Calculated properties

SeSnTe (space group Pmn2_1) | PBEsol | bulk modulus B0 33 GPa
BP (space group P6_3/mmc), +0.75% biaxial strain parallel to (0001) | r²SCAN+rVV10 | harmonic average of the effective mass of holes over crystal directions 0.366 m_e | total energy per atom referenced to zero strain 2.880 meV per atom | mean in-plane stress (negative in compression) 3.556 GPa
BaBiCdF (space group P4/nmm) | B3PW91 | calculated smallest direct gap 1.196 eV
K2AlH5 (space group P4/mmm) | RPA@r²SCAN | heat of formation -0.32 eV per atom